DFT results

| crystal | space group | theory | result |
|---|---|---|---|
| BaFeF5 | P21/c, No. 14 | r2SCAN+U | elastic constant C44 15.0 GPa; elastic constant C55 38.4 GPa; elastic constant C66 14.0 GPa; elastic constant C15 -5.3 GPa; elastic constant C25 -6.4 GPa; elastic constant C35 -12.0 GPa |
| cubic antiperovskite Sr3SiO | - | r2SCAN+rVV10 | elastic constant C11 117 GPa; elastic constant C12 22.9 GPa; elastic constant C44 41.1 GPa |
| orthorhombic FeGaO3 | Pna21, No. 33 | r2SCAN+U | elastic constant C44 77.8 GPa; elastic constant C55 62.5 GPa; elastic constant C66 93.0 GPa |
| Hf3FeAl3Si2 | P-62m, No. 189 | DFT-r2SCAN | elastic constant C11 225 GPa; elastic constant C12 88.4 GPa; elastic constant C13 94.8 GPa; elastic constant C33 248 GPa; elastic constant C44 124 GPa |
| ilmenite TiSnO3 | - | r2SCAN+rVV10 | elastic constant C15 -5.3 GPa |
| Ba5Dy8Zn4O21 | I4/m, No. 87 | DFT-r2SCAN | elastic constant C16 6.4 GPa |
| MgAgAl3 | P21/m, No. 11 | DFT-r2SCAN | elastic constant C44 33.1 GPa; elastic constant C55 35.1 GPa; elastic constant C66 33.5 GPa; elastic constant C15 -10.7 GPa; elastic constant C25 0.4 GPa; elastic constant C35 -4.7 GPa |
| BaYF5 | C2/c, No. 15 | DFT-r2SCAN | elastic constant C44 31.1 GPa; elastic constant C55 54.9 GPa; elastic constant C66 24.0 GPa; elastic constant C15 4.1 GPa; elastic constant C25 13.3 GPa; elastic constant C35 4.9 GPa |